We ran r2SCAN+rVV10 on a Cl atom (bonded to 3 Ta of the surface) of reacted AlMe2Cl (split into C2H5Al (on Ta), H (on Ta) and Cl (on Ta)) on bare Ta(110) (coverage 0.81 per nm²) (remark: other products may be lower) and found that its smallest r(Cl–Ta) to a substrate atom is 2.54 Å, its d_max(Cl–Ta_surf) is 2.63 Å and its height along the surface normal, measured from the adsorbate-free slab's topmost heavy atom is 1.9 Å.